Calculated properties

S added to a Ga dangling bond backed by two As and one O, near the interface between Al2O3 and the cation-terminated (001) face of In0.5Ga0.5As, 0.4 Å below interface 1 on the In0.5Ga0.5As side, top Al2O3/cation-terminated In0.5Ga0.5As(001) interface by r²SCAN (remark: one site in one model; one charge is only metastable; a lower structure may be missing; the passivant also bonds to other atoms; the same calculation in HSE06 missed its lab check) → (+1/0) charge transition level above the VBM of In0.5Ga0.5As 0.52 eV, (0/-1) charge transition level above the VBM of In0.5Ga0.5As -0.32 eV